First-principles data

DFT (r2SCAN) gives CaAg2O4 in Pbcm a mean Bader charge (Ag) of 1.17 e, a mean Bader charge (Ca) of 1.62 e and a mean Bader charge (O) of -0.99 e.

DFT (r2SCAN) predicts that Ag6SnBi in Pmm2 has a mean Bader charge (Ag) of -0.05 e, a mean Bader charge (Sn) of 0.22 e and a mean Bader charge (Bi) of 0.11 e.

r2SCAN+U+rVV10 predicts that RbTi2Br8 in P-1 has a mean Bader charge (Rb) of 0.88 e, a mean Bader charge (Ti) of 1.83 e and a mean Bader charge (Br) of -0.57 e.

DFT (r2SCAN) gives Rb3CeF7 in Cm a mean Bader charge (Rb) of 0.91 e, a mean Bader charge (Ce) of 2.63 e and a mean Bader charge (F) of -0.77 e.

DFT (r2SCAN) predicts that CsLi6IrO6 in R-3m has a mean Bader charge (Cs) of 0.75 e, a mean Bader charge (Li) of 0.88 e, a mean Bader charge (Ir) of 1.98 e and a mean Bader charge (O) of -1.34 e.

DFT (r2SCAN) gives MgZn2-type ScTc2 a mean Bader charge (Sc) of 1.56 e and a mean Bader charge (Tc) of -0.78 e.

DFT (r2SCAN) predicts that LaCu2As2 in P4/nmm has a mean Bader charge (La) of 1.63 e, a mean Bader charge (Cu) of 0.04 e and a mean Bader charge (As) of -0.86 e.

r2SCAN+U+rVV10 predicts that MnPuI6 in P-31m has a mean Bader charge (Mn) of 1.19 e, a mean Bader charge (Pu) of 1.81 e and a mean Bader charge (I) of -0.50 e.

DFT (r2SCAN) gives Rb2LiAl3H12 in R-3m a mean Bader charge (Rb) of 0.85 e, a mean Bader charge (Li) of 0.89 e, a mean Bader charge (Al) of 2.36 e and a mean Bader charge (H) of -0.81 e.

DFT (r2SCAN) predicts that Gd2Zr2O7 in Fd-3m has a mean Bader charge (Gd) of 2.21 e, a mean Bader charge (Zr) of 2.68 e and a mean Bader charge (O) of -1.40 e.

DFT (r2SCAN) gives Au5Ga in P2_1/m a mean Bader charge (Au) of -0.15 e and a mean Bader charge (Ga) of 0.77 e.

DFT (r2SCAN) gives HfMnAl2 in P4/mmm a mean Bader charge (Hf) of 0.86 e, a mean Bader charge (Mn) of -0.34 e and a mean Bader charge (Al) of -0.26 e.